CaAl2Ge2 (space group P-3m1) by PBE => density of states within about 0.2 eV of the Fermi level 0.112 states/eV per atom
ordered Ge1.5Si0.5C (space group P3m1), at 4 gigapascals by r2SCAN => volume 16.0 Å³/atom
B1 AlN, +0.8% biaxial strain parallel to (111) by PBE+D4 => energy relative to the unstrained cell 2.381 meV/atom, mean in-plane stress, positive in tension 5.670 GPa
Pb5CdS4Se2 (space group C2/m) by PBEsol => calculated smallest direct gap 0.814 eV
cubic SrZrO3 by PBEsol => density 5.333 g/cm³, mean distance to the nearest neighbour 2.238 Å, lattice constant a 4.134 Å, mean distance from the Zr site to its 6 nearest neighbours 2.067 Å [observed: density = 5.48 g/cm³ (cubic, theoretical density), a = 4.154 Å (cubic perovskite, high-temperature phase, stable above 1360 K)]
As2S3, ultrathin sheet by PBE => mean distance to the nearest neighbour 2.321 Å, height between the outermost atoms 6.151 Å, lattice constant a 3.583 Å, lattice constant b 9.183 Å, mean distance from the S site to its first shell of neighbours 2.509 Å
Sc4In3N7 (space group R-3m), +2% biaxial strain in the (0001) plane by PBE => energy relative to the unstrained cell 11.90 meV/atom, mean in-plane stress, positive in tension 7.842 GPa
YSc3AlN5 (space group Cm), -1% biaxial strain parallel to (010) by PBEsol => volume 11.2 Å³/atom